First-principles data

Formula & Space group & Case & Method & Remark & Result \\
\hline
CdZn2STe2 & Imm2 & (010) surface, 12.8 Å film & DFT-PBEsol & - & calculated E_g^dir 1.022 eV \\
rhombohedral Sc₂Ag₂C & #166 & (11-20) facet, thickness t = 9.7 Å & HSEsol & - & electronic density of states near the Fermi level (within about 0.2 eV) 0.388 states/eV per atom \\
tetragonal Mg₂NiAg & #123 & (110) facet, thickness t = 6.5 Å & DFT-HSE06 & - & E_vac − E_F 3.92 eV \\
Y5SbBi4 & Immm & (100) surface, 8.8 Å film & DFT-r2SCAN & - & mean nearest-neighbour distance 3.065 Å; film thickness t from the outermost nuclear positions 7.117 Å; shortest nearest-neighbor distance 2.976 Å \\
tetragonal ZrNi₂Ge₃ & #139 & As replacing Ge (As_Ge) (5-fold site), 1 of 12 replaced & DFT (LDA) & - & electronic density of states near the Fermi level (within about 0.4 eV) 0.398 states/eV per atom \\
orthorhombic Mg₃PdAu & #63 & (010) facet, thickness t = 7.9 Å & DFT-PBEsol & - & E_vac − E_F 3.28 eV \\
SrMg2Y & P4/mmm & - & DFT-PBEsol & without LO-TO splitting & highest Γ-point phonon frequency 203 cm^-1 \\
cubic ScZrIrAg & #216 & neutral vacant Ag site (Va_Ag), 32-atom cell, chemical potentials of the pure elements & DFT-r2SCAN & - & E_form 0.12 eV \\
tetragonal Pb₂CdSnTe₄ & #99 & (110) facet, thickness t = 6.3 Å & DFT-r2SCAN & - & conduction band minimum below the vacuum level 3.96 eV \\
tetragonal Fe₄AlSi₃ & #123 & neutral vacant Si site (Va_Si) (site 2 of 3), 32-atom cell, chemical potentials of the pure elements & MACE-MPA-0 (machine-learned potential) & - & E_form 3.46 eV \\
tetragonal ZrBi & #129 & (110) facet, thickness t = 11.2 Å & PET-OMAD-S (machine-learned potential) & - & surface energy σ 0.76 J m⁻² \\
tetragonal Ta₆Mo & #139 & (001) facet, thickness t = 11.5 Å & DFT-r2SCAN & - & E_vac − E_F 3.83 eV \\
Cu2CdSiSe3Te & Cm & (010) surface, 8.2 Å film & SOGGA & - & conduction band minimum below the vacuum level 3.90 eV \\
trigonal GeSb₄Se₄ & #164 & - & r²SCAN+rVV10 & - & cell parameter a 4.080 Å; unit-cell edge length c 16.92 Å \\
rhombohedral Ti₂Te₃ & #148 & neutral Te antisite on the Ti site (Te_Ti) (7-fold site), 30-site supercell, μ_Te at the Te-rich limit & DFT-PBEsol & - & E_form 2.07 eV \\
tetragonal Zr₄TaC₄ & #87 & - & DFT-PBEsol & - & electronic density of states near the Fermi level (within about 0.2 eV) 0.462 states/eV per atom; G_H 133.7 GPa; isotropic Young's modulus in the Voigt–Reuss–Hill (VRH) scheme 330.5 GPa; elastic stiffness constant C11 416.0 GPa; elastic stiffness constant C12 87.77 GPa; elastic stiffness constant C13 119.0 GPa \\
hexagonal Zr₅Sn₃Si & #193 & neutral Si antisite on the Sn site (Si_Sn), 36-atom cell, chemical potentials of the pure elements & PET-OMAD-S (machine-learned potential) & - & E_form -0.15 eV \\
trigonal In₃N₂As & #156 & - & DFT-r2SCAN & - & cell parameter a 3.756 Å; unit-cell edge length c 18.92 Å \\
orthorhombic ordered Si₀.₅Sn₀.₅ & #53 & Ga replacing Sn (Ga_Sn), 1 of 16 replaced & r²SCAN+SOC & - & electronic density of states near the Fermi level (within about 0.4 eV) 0.088 states/eV per atom \\
tetragonal Mg₃Sc₄Hf & #123 & - & DFT-r2SCAN & - & average volume per atom 23.4 Å3/atom \\
D88 Zr₅Si₃ & - & Cd replacing Zr (Cd_Zr) (15-fold site), 1 of 20 replaced & DFT-r2SCAN & - & cell parameter a 7.979 Å; unit-cell edge length c 5.602 Å; doped-site bond distance d_avg, averaged over the 15 nearest neighbours 3.273 Å; ΔV/V (per-atom volumes) -0.006 % \\
monoclinic V₂WSi₅Ge & #5 & - & MACE-MPA-0 (machine-learned potential) & - & shear sound speed (polycrystalline) 4.725 km/s; Debye temperature Θ_D from the average sound velocity 659.0 K \\
Al2Cu & - & (010) film, about 8 Å thick ({110} on the underlying cubic axes), with Co for the outermost Cu & HISS+SOC & doubtful & electronic density of states near the Fermi level (within about 0.2 eV) 0.309 states/eV per atom \\
monoclinic In₅As₃S₃ & #6 & - & r²SCAN+D3(BJ) & - & calculated width of the largest electronic gap close to E_F 0.654 eV; calculated ε(lowest unoccupied) − ε(highest occupied) 0.654 eV \\
tetragonal Hf₃Zn₂ & #123 & (101) facet, thickness t = 12.7 Å & DFT-PBEsol & - & surface energy σ 2.06 J m⁻² \\
tetragonal YMnAu₄ & #123 & - & DFT-PBEsol & - & average volume per atom 18.2 Å3/atom \\
tetragonal FrK₂NbO₄ & #121 & (100) facet, thickness t = 9.7 Å & HISS & - & calculated energy gap 4.85 eV \\
orthorhombic K₂PdS₂ & #71 & (100) facet, thickness t = 10.8 Å & DFT-PBEsol & - & conduction band minimum below the vacuum level 2.71 eV \\
tetragonal ordered Sn₀.₁Ge₀.₉ & #119 & Bi replacing Sn (Bi_Sn), 1 of 5 replaced & DFT-PBEsol & - & energy of substitution 0.93 eV \\
rhombohedral Ge₂BiGaTe₅ & #160 & - & r²SCAN+rVV10 & - & electronic density of states near the Fermi level (within about 0.4 eV) 0.312 states/eV per atom \\
monoclinic ordered LiTe₀.₅S₁.₅ & #14 & (001) facet, thickness t = 3.8 Å & DFT-PBEsol & - & VBM depth below vacuum 5.85 eV \\
NaPd3Ge2 & Imma & Au substituting for Pd (site 2 of 2), 1 in 18 & HSE03 & - & electronic density of states near the Fermi level (within about 0.4 eV) 0.189 states/eV per atom \\